According to r2SCAN+rVV10, orthorhombic Li6MgTe4 (Cmcm) has a density of 3.47 g/cm³, an energy above competing phases of 25 meV/atom and a cohesive energy of 3.09 eV/atom.

At the r2SCAN, from the elastic constants level, triclinic Ca16Hf15TeO48 (P1) shows a longitudinal sound speed of a polycrystal of 6.52 km/s, a shear sound speed of a polycrystal of 3.71 km/s and a Debye temperature from the elastic constants of 525 K.

According to DFT (r2SCAN), Ni20Pt4Ge22BAs (P1) has a density of 9.19 g/cm³, an energy above competing phases of 43 meV/atom, a cohesive energy of 4.64 eV/atom and a states at Fermi level of 0.30 per eV per atom.

According to DFT (r2SCAN), orthorhombic La3BiO7 (Cmcm) has a volume of 16.0 Å³/atom.

At the r2SCANh level, triclinic In14CrGe6S28 (P1) shows a volume of 23.5 Å³/atom.

At the DFT (r2SCAN) level, a (103)-oriented tetragonal MoBe2 surface (I4/mmm) shows a surface energy of 2.21 J/m2.

According to DFT (r2SCAN), cubic Ag3GeO4 (P-43n) has an energy of formation of -0.76 eV/atom.

According to r2SCAN+U, orthorhombic Sr4Fe4O11 (Cmmm) has an energy of formation of -2.33 eV/atom.